crystal	symmetry	theory	formation energy from the elements [eV atom⁻¹]
MgGaAl	Imma	PBEsol	-0.06